First-principles data

## MgAg4 in I4/m
r2SCAN results
states at the Fermi level: 0.27 per eV per atom

## Y4Sb3Te in Pmmm
r2SCAN+rVV10 results
states at the Fermi level: 0.25 per eV per atom

## tetragonal WMnRh₂ in No. 123
r2SCAN results
states at the Fermi level: 0.77 per eV per atom

## Ba2Ag6ZnSn in R-3m
r2SCAN results
states at the Fermi level: 0.33 per eV per atom

## hexagonal TaTe₂ (tantalum ditelluride) in No. 194
r2SCAN+rVV10 results
states at the Fermi level: 0.54 per eV per atom

## monoclinic BaPd₂BiAs in No. 11
r2SCAN results
states at the Fermi level: 0.50 per eV per atom

## monoclinic Pd₂Au₃Zn₄ in No. 12
r2SCAN results
states at the Fermi level: 0.23 per eV per atom

## orthorhombic Sr₂CaRh₂ in No. 71
r2SCAN results
states at the Fermi level: 0.44 per eV per atom

## orthorhombic Ca₈Al₂Ge in No. 71
r2SCAN results
states at the Fermi level: 0.33 per eV per atom

## hexagonal Nb₂MoB₆ in No. 191
r2SCAN results
states at the Fermi level: 0.32 per eV per atom

## tetragonal Sr₂Rh₃ZnGa₄ in No. 115
r2SCAN results
states at the Fermi level: 0.51 per eV per atom

## rhombohedral HfV₆Sn₄ in No. 166
r2SCAN results
states at the Fermi level: 0.43 per eV per atom

## orthorhombic Y₄MgCu₃ in No. 47
r2SCAN results
states at the Fermi level: 0.63 per eV per atom

## orthorhombic Zr₂Co₃ in No. 64
r2SCAN results
states at the Fermi level: 0.72 per eV per atom

## cubic CaLaCuGa in No. 216
r2SCAN results
states at the Fermi level: 0.73 per eV per atom

## BaSrPd4Sn2 in P-6m2
r2SCAN results
states at the Fermi level: 0.56 per eV per atom

## cubic Ti₆PdAu in No. 200
r2SCAN results
states at the Fermi level: 0.80 per eV per atom

## hexagonal Nb₄SnB₃ in No. 194
r2SCAN results
states at the Fermi level: 0.23 per eV per atom

## MnFe3Ga in P21/m
r2SCAN results
states at the Fermi level: 0.53 per eV per atom

## orthorhombic La₅IrAu₂ in No. 55
r2SCAN results
states at the Fermi level: 1.01 per eV per atom

## AgPSe in Pnma
r2SCAN results
states at the Fermi level: 0.14 per eV per atom

## 1T'-tungsten ditelluride in No. 11
r2SCAN+rVV10 results
states at the Fermi level: 0.13 per eV per atom

## ScRh2 in Fd-3m
r2SCAN results
states at the Fermi level: 0.57 per eV per atom

## monoclinic Rb₂U₂SnSe₆ in No. 12
r2SCAN+rVV10 results
states at the Fermi level: 0.21 per eV per atom

## monoclinic YHfZr₂P₄ in No. 10
r2SCAN results
states at the Fermi level: 0.40 per eV per atom

## monoclinic Sn₅GeSe₆ in No. 12
r2SCAN+rVV10 results
states at the Fermi level: 0.002 per eV per atom

## monoclinic AgAuSn₄ in No. 10
r2SCAN results
states at the Fermi level: 0.43 per eV per atom

## HfCd2In in P4/mmm
r2SCAN results
states at the Fermi level: 0.31 per eV per atom

## hexagonal Ti₂BiN in No. 194
r2SCAN results
states at the Fermi level: 0.45 per eV per atom

## tetragonal La₅Mg₄Sn in No. 123
r2SCAN results
states at the Fermi level: 0.87 per eV per atom

## tetragonal HfTi₃Sb₂ in No. 107
r2SCAN results
states at the Fermi level: 0.67 per eV per atom

## trigonal HfAgB in No. 164
r2SCAN results
states at the Fermi level: 0.35 per eV per atom